DFT results

formula & system & functional & remark & isotropic ²⁹Si hyperfine coupling a [MHz] & axial ²⁹Si hyperfine coupling b (A∥ = a + 2b) [MHz] \\
\hline
elemental silicon-I & Mn–B complex (Mn$_{i}$–B$_{Si}$), charge +1, spin 5/2, about C3v symmetry, nucleus: Si with 4 Si at 2.35 to 2.36 Å, 4.84 Å from the atom with the most spin, mean of 3 alike & r2SCAN on HSE06 geometries & the isotropic part lacks core polarization & -3.97 & -0.87 \\